Calculated properties

Formula  Symmetry  Functional  Isomer shift of ¹¹⁹Sn [mm/s]
IrSn3PO4  R3  r2SCAN+rVV10, calibrated  2.51
SnGd2S4  I-42d  r2SCAN+rVV10, calibrated  4.07